{"formula": "amorphous In-Ga-Zn oxide (In:Ga:Zn = 1:3:6)", "case": "H atom (neighbours Zn at 1.58 Å (which has 3 O), Zn at 1.68 Å (4 O); nearest O at 2.51 and 2.51 Å) at an O vacancy holding two H (charge 0; as two H on metals; the missing O was bonded to 1 Ga and 3 Zn; nearest metals Ga at 1.9 Å, Zn at 2.0 Å, Zn at 2.0 Å, Zn at 2.3 Å and Ga at 3.4 Å)", "xc": "HSE06 on r2SCAN geometries", "remark": "such values missed their lab check, which had only other elements; a learned potential made the glass", "NQCC C_Q for ²H [MHz]": 0.071, "EFG tensor asymmetry": 0.48}
{"formula": "a free-standing (100) film of 8 cation layers cut from polar orthorhombic (Pca21) ZrO2", "case": "polar axis c, bare", "xc": "r2SCAN on r2SCAN+rVV10 geometries", "remark": "not checked against measurements", "γ_surf (mean of both faces) [J m⁻²]": 1.51, "total energy relative to the bulk m-phase (P21/c) [meV per cation]": 353.5, "parent bulk phase energy with the monoclinic (P21/c) bulk set to zero [meV per cation]": 50.0, "magnitude of the vacuum potential step across the slab [eV]": 0.00}
{"formula": "Fe_Ga with an additional H near the a-SiO2/a-InGaZnO4 interface, model 2", "case": "4.1 Å into the a-InGaZnO4 from interface 1", "xc": "HSE06", "remark": "one site in one model; this method missed its lab check", "isotropic 57Fe hyperfine parameter at the most spin-polarized atom in charge state +2 [MHz]": -22.9}
{"formula": "ZnInGaO4 (IGZO)", "sg": "R3m", "case": "hafnium replacing gallium, ordered structure, +1 charge state, defect concentration 1×10²⁰ cm⁻³, electron-phonon scattering neglected", "xc": "HSE06 (partly with r2SCAN force constants) + T-matrix and Boltzmann transport", "remark": "the same calculation in r2SCAN missed its lab check on dopants that give free carriers; the defect's scattering is probably a little low; the real, disordered material conducts heat much less well", "mean phonon-defect scattering rate τ⁻¹ at a frequency of 0.5 THz [ns⁻¹]": 0.017, "mean phonon-defect scattering rate τ⁻¹ at a frequency of 1 THz [ns⁻¹]": 0.32, "mean phonon-defect scattering rate τ⁻¹ at a frequency of 1.5 THz [ns⁻¹]": 2.1, "mean phonon-defect scattering rate τ⁻¹ at a frequency of 2 THz [ns⁻¹]": 9.7, "mean phonon-defect scattering rate τ⁻¹ at a frequency of 3 THz [ns⁻¹]": 45, "mean phonon-defect scattering rate τ⁻¹ at a frequency of 4 THz [ns⁻¹]": 43}
{"formula": "Mo(110), with half a layer of O in threefold hollows (2×1)", "case": "RuO4 adsorbed, 1.12 nm² cell", "xc": "r2SCAN+rVV10", "remark": "not checked against measurements; includes a rearrangement of the surface; the adsorbed molecule has a nearly broken bond", "adsorption energy of the intact molecule, negative when bound [eV]": -7.18}
{"formula": "reactant complex of the gas-phase protolysis Cu(Me-amd) + N2H4 → Cu(NH2NH) + HMe-amd", "case": "singlet; HMe-amd: N,N'-dimethylacetamidine, Me-amd: N,N'-dimethylacetamidinate", "xc": "r2SCAN-D4//ωB97X-D3(BJ)", "remark": "not checked against measurements", "298 K enthalpy referenced to the isolated reactants [kJ mol⁻¹]": -153.1}
{"formula": "a free-standing (001) film of 6 cation layers cut from tetragonal (P42/nmc) HfO2", "case": "indexed on a 3.6 × 3.6 × 5.2 Å cell, at +3% biaxial strain, bare, held to its symmetry", "xc": "one-shot HSE06 on r2SCAN+rVV10 orbitals and geometries", "remark": "not checked against measurements; keeps its phase only while its symmetry is held; the k-mesh can miss a band edge", "E_vac − E_CBM(bulk) averaged over both faces [eV]": 2.80}
{"formula": "amorphous SiO2 surface at a coverage of 4.1 OH per nm²", "case": "C atom (in C8H18MoN2; bonded to N and 3 C; C-N 1.44 Å, C-C 1.53 Å) of the adsorbed product of the step O-H* + O-Mo(NtBu)2(NMe2)* → (O)2Mo(NtBu)2* + HNMe2 (earlier: Mo(NtBu)2(NMe2)2 binds at O-H and loses NMe2 as HNMe2), adsorbed at an areal density of 0.69/nm²", "xc": "HSE06 ΔSCF on r2SCAN+rVV10 geometries", "remark": "its lab check passed, but had no case like this; one small patch, and a learned potential made the glass; the surface is metastable, as it has a lower form; the product may have lower forms", "C 1s XPS peak position on a binding-energy scale zeroed at the adsorbate-free surface's vacuum level and calibrated with one measured line [eV]": 291.83}
{"formula": "vanadium–krypton neutral-atom pair in isolation", "case": "lowest-energy electronic solution found", "xc": "scalar-relativistic r2SCAN", "excitation energy from the lowest to the next electron configuration found at 0.6 Å [eV]": 0.79, "excitation energy from the lowest to the next electron configuration found at 0.8 Å [eV]": 0.56, "excitation energy from the lowest to the next electron configuration found at 1 Å [eV]": 0.59, "excitation energy from the lowest to the next electron configuration found at 1.1 Å [eV]": 0.89, "excitation energy from the lowest to the next electron configuration found at 1.2 Å [eV]": 0.06, "excitation energy from the lowest to the next electron configuration found at 1.3 Å [eV]": 0.01}
{"formula": "non-crystalline In–Ga–Zn oxide with [In]:[Ga]:[Zn] = 1:3:2", "case": "Ga atom (neighbours O at 1.81, 1.85 and 1.85 Å; nearest metal In at 2.83 Å; 2.79 Å from the defect) with the most spin in its sphere at an O vacancy holding one H (charge 0; as H on metal; the missing O was bonded to 2 Ga and 1 Zn; nearest metals Ga at 1.7 Å, Zn at 2.0 Å, Ga at 2.8 Å, Ga at 3.3 Å and Ga at 3.3 Å)", "xc": "r2SCAN", "remark": "a learned potential made the glass; it may ionize in a larger cell; this form is never the stable one in HSE06", "site-projected s spin magnetisation (PAW sphere) [electrons]": 0.095, "α minus β p-electron population in the atom's PAW sphere [electrons]": 0.091, "d component of the site-projected spin magnetisation (PAW sphere) [electrons]": 0.008}
{"formula": "krypton–platinum neutral-atom pair in isolation", "case": "lowest electronic state found, relative to the separated-atom limit", "xc": "scalar-relativistic MP2", "remark": "not checked against measurements; lacks spin-orbit coupling, which matters here", "interaction energy at a separation of 1.1 Å [eV]": 143.0, "interaction energy at a separation of 1.2 Å [eV]": 89.94, "interaction energy at a separation of 1.3 Å [eV]": 56.79, "interaction energy at a separation of 1.4 Å [eV]": 35.69, "interaction energy at a separation of 1.5 Å [eV]": 22.12, "interaction energy at a separation of 1.6 Å [eV]": 13.35}
{"formula": "bare β-Ga2O3 (010) surface", "case": "Cl atom (in ClMoO2; bonded to Mo, and to Ga of the surface) of the adsorbed product of the step MoO2Cl2 → MoO2Cl* + Cl*, adsorbed at an areal density of 0.73/nm²", "xc": "r2SCAN ΔSCF on r2SCAN+rVV10 geometries", "remark": "its lab check passed, but had no case like this; the surface is metastable, as it has a lower form; the product may have lower forms", "Cl 2p3/2 XPS peak position on a binding-energy scale zeroed at the adsorbate-free surface's vacuum level and calibrated with one measured line [eV]": 205.11}